Calculated properties

Task: estimate the DFT (PBEsol) result for Ir2P (Fm-3m, no. 225).
Answer: density of states within about 0.2 eV of the Fermi level 0.312 states/eV per atom and mean Fermi velocity 9.656 10⁵ m/s

Q: What does r2SCAN+D3(BJ) give for TaW3S8 (Pmm2, no. 25)?
A: The density of states within about 0.4 eV of the Fermi level is 0.201 states/eV per atom.